{"formula": "SrCu5P2", "sg": "Immm", "xc": "DFT-r2SCAN", "mean Bader basin volume (Sr) [Å³]": 17.0, "mean Bader basin volume (Cu) [Å³]": 13.4, "mean Bader basin volume (P) [Å³]": 17.9}